Calculated properties

We ran HSE on the Be-Li pair (Be_Ga–Li_Ga) in monoclinic Ga2O3 (charge 0, spin 1/2, on the Ga site with 4 O at a mean 1.84 Å and the Ga site with 4 O at a mean 1.84 Å, about C1 symmetry, nucleus: Ga with 6 O at 1.94 to 2.09 Å, 3.23 Å from the atom with the most spin) and found that its quadrupole coupling eQVzz/h of ⁶⁹Ga is -20.3 MHz, its field-gradient asymmetry η is 0.57, its net spin on the atom (in its Voronoi cell) is -0.003 electrons, its net s spin on the atom (in its PAW sphere) is -0.001 electrons and its net p spin on the atom (in its PAW sphere) is -0.002 electrons.

When CHCCHCHCC* + O* → CCCHCHCC* + OH* on Rh(100) is calculated with r²SCAN+rVV10//rev-vdW-DF2 (remark: the same calculation in rev-vdW-DF2 missed its lab check), the activation barrier from the separately adsorbed reactants is 1.45 eV.

We ran r²SCAN+rVV10 on the band of the Si-O stretch of OH bonded to Hf and Si (one mode per cell) at the reacting site after the step Hf-O-H* + ZnEt2 → Hf-O-ZnEt* + C2H6 (earlier: HfCl4 binds at O-H and loses Cl as HCl, then H2O replaces the grafted group's Cl with OH, releasing HCl (three times)) on α-cristobalite SiO2(101) slab bearing 4.9 single silanols (≡Si-OH) per square nanometer of surface (simulation cell of 1.6 nm²) (remark: not checked against measurements; the product may have lower forms) and found that its infrared intensity (per cell, field normal to the surface) is 37 km/mol.

We ran HSE06 + one-dimensional multiphonon theory on a substitutional Ag impurity at the Al site in alpha-Al2O3 (μ_tot(q = +1) = 1 μB, μ_tot(q = 0) = 2 μB) (remark: from an extrapolated curve; other routes probably dominate; depends on where the coupling is taken; such values missed their lab check badly, and real capture can be far faster) and found that its direct multiphonon capture cross-section at 300 K (hole capture at charge 0) is 8.9e-21 cm², its direct multiphonon capture cross-section at 150 K (hole capture at charge 0) is 1.2e-20 cm², its direct multiphonon capture cross-section at 450 K (hole capture at charge 0) is 8e-21 cm², its direct multiphonon capture coefficient at 300 K (hole capture at charge 0) is 7.1e-14 cm³/s and its activation energy of the capture cross-section near 300 K (hole capture at charge 0) is -0.01 eV.

When gaseous WO2Br (name: bromodioxotungsten) is calculated with G0W0@ωB97X-D3(BJ)//ωB97X-D3(BJ) (remark: not checked against measurements), the binding energy of occupied level 13 (counted from the highest, with levels of like energy grouped) is 24.7 eV, the binding energy of occupied level 14 (counted from the highest, with levels of like energy grouped) is 28.7 eV and the binding energy of occupied level 15 (counted from the highest, with levels of like energy grouped) is 29.1 eV.

We ran RPBE on interstitial fluorine at the commensurate Ti(0001)/RuAl(110) interface (one impurity atom per 1.26 nm², near-coincidence match of 10:18 surface cells, in-plane rotation 5.3°, misfit accommodated by straining the titanium -2.2% and -4.2%) (remark: not checked against measurements; an idealized interface, with no sites tried inside the Ti; a lower, rearranged form isn't counted; it has slipped into the other material's first layer) and found that its segregation energy from an interstitial site in bulk RuAl (negative if bound) (most stable site) is -3.77 eV.

When a substitutional Mg impurity at the Si site in 3C-SiC (F-43m, #216) (μ_tot(q = 0) = 2 μB, μ_tot(q = -1) = 1 μB) is calculated with HSE, the mass-weighted displacement ΔQ between the charge states (0/-1) is 0.81 amu^½ Å and the largest displacement of an atom between the charge states (0/-1) is 0.05 Å.

We ran TASK on near-interface Zn_Al in an a-Al2O3/a-InGa3Zn2O8 stack (at a depth of 5.2 Å in amorphous Al2O3 from interface 1, 6-fold coordinated by O) (remark: one site in one model; the glass itself may hold the carrier; the same calculation in HSE06 missed its lab check) and found that its transition level above valence band of amorphous InGa3Zn2O8 (0/-1) is 0.57 eV.

We ran r²SCAN on the Au-Sn pair (Au_Si–Sn_Si) in c-Si (μ_tot(q = 0) = 1 μB, μ_tot(q = -1) = 0 μB) (remark: the carrier changes its orbital on the way; from an extrapolated curve; such barriers missed their lab check, and real ones can be far lower) and found that its classical capture barrier from the configuration-coordinate curves (hole capture at charge -1) is 0.53 eV.

When the reaction Ni(tmeda)Cl* + Al(C2H5)3Cl* → Ni(tmeda)(C2H5)Cl* + Al(C2H5)2Cl* on Al-terminated NiAl(100) (tmeda: tetramethylethylenediamine) is calculated with harmonic transition-state theory on r²SCAN+rVV10//rev-vdW-DF2 (remark: the same calculation in rev-vdW-DF2 missed its lab check on barriers; a bond is so stretched that an adsorbate may be little more than its pieces; a pose with a barely broken bond is lower; close to its periodic image, so may depend on the cell's size; a much lower path may exist; only an estimate, as no saddle converged; further bonds break past the saddle), the log10 of the backward rate constant in s⁻¹ (300 °C, per site at unit coverages) is 1.9.

We ran RPBE//r²SCAN+rVV10 on the reaction Ga* + F* + HNMe2(g) → Ga(NMe2)* + HF(g) at a top Ga atom (originally bonded to 3 N and 3 F) on 3/4-ML F-covered GaN(0001) (ML = one F per top Ga) (cell area 1.40 nm²) (remark: not checked against measurements; the polar slab has an unscreened field) and found that its reaction energy of the ligand's uptake is 0.51 eV.

When the metathesis reaction ZrF4 + SiH2Cl2 → ZrHF3 + SiHCl2F in the gas phase is calculated with transition-state theory with Eckart tunneling on ωB97M-V//ωB97X-D3(BJ) (remark: not checked against measurements), the log10 of the reaction probability per collision (100 °C, high-pressure limit) is -14.9, the log10 of the reaction probability per collision (200 °C, high-pressure limit) is -12.9, the log10 of the reaction probability per collision (300 °C, high-pressure limit) is -11.6 and the log10 of the reaction probability per collision (400 °C, high-pressure limit) is -10.6.

We ran HSE06 on r²SCAN geometries on an O atom (bonded to 2 In, 1 Ga and 1 Zn; 2.87 Å from the defect) at an O vacancy with one H 2.1 Å away (charge -1; as H on metal; the missing O was bonded to 1 Ga and 3 Zn; the metals nearest to the vacant site are Ga at 1.5 Å, Zn at 1.7 Å, Zn at 1.8 Å, Zn at 2.0 Å and Zn at 3.3 Å) in amorphous oxide with a metal composition of In:Ga:Zn = 1:1:2 (remark: such values missed their lab check; a learned potential made the glass; it may ionize in a larger cell; metals trap two of the electrons, and in HSE06 such forms are almost never as stable as charge +1) and found that its quadrupole coupling C_Q of ¹⁷O is 2.67 MHz.

When an O vacancy near the interface between amorphous SiO2 and monolayer MoS2, SiO2 on top (at a depth of 7.3 Å in amorphous SiO2 from interface 2, 2-fold coordinated by Si) is calculated with HISS (remark: one site in one model; not converged with the cell's size; the same calculation in HSE06 missed its lab check), the transition level above valence band of monolayer MoS2 (+2/0) is 0.24 eV.

We ran PBEsol on r²SCAN geometries on solute Sn atoms in TiN (Fm-3m, #225) (Δμi ≤ 0 and vacancy E_f ≥ 0 as the only bounds on the rich limits, no limits from other compounds) (remark: the same calculation in r2SCAN missed its lab check) and found that its equilibrium activation energy of diffusion by N vacancies, from its most stable site (Ti-rich) is 5.58 eV and its equilibrium activation energy of diffusion by N vacancies, from its most stable site (N-rich) is 13.19 eV.

We ran harmonic transition-state theory on RPBE//rev-vdW-DF2 on the reaction SiHCl3* → SiCl3* + H* on Si-terminated tetragonal MoSi2(112) precovered with 14.5 F per nm² (1.24 nm² cell) (remark: the layer has a lower arrangement that the search missed; the surface itself rearranges; the layer rearranges into a higher form than its reference, and a lower one may exist; may include a further rebuilding of the surface; may be too fast, as any rise to the separated fragments isn't counted) and found that its log10 of the reaction probability per collision from the gas (300 °C, if the layer doesn't block it) is -26.7.